{"compound": "Ca2NiAuN", "space_group": "P4/mmm", "method": "GGA-PBEsol", "G_VRH [GPa]": 46.25, "modulus of elasticity (Hill average) [GPa]": 117.7, "C11 [GPa]": 144.0, "C12 [GPa]": 29.24, "C13 [GPa]": 49.85, "C33 [GPa]": 274.3}
{"compound": "AuCaLaNi", "space_group": "No. 38", "method": "PET-OMat-S (machine-learned potential)", "G_VRH [GPa]": 19.31, "modulus of elasticity (Hill average) [GPa]": 51.04, "ν_H": 0.321, "longitudinal sound speed in the polycrystalline material [km s⁻¹]": 3.181, "transverse sound velocity v_t of the polycrystalline aggregate [km s⁻¹]": 1.632, "elastic-constant Debye temperature T_D [K]": 186.4}